{"formula": "trigonal Cd₄Hg₂S₃Se₃", "sg": "P3m1", "xc": "PBE+D3(BJ)", "remark": "doubtful: it includes the strain energy of another functional's geometry", "formation energy per atom [eV/atom]": -0.47}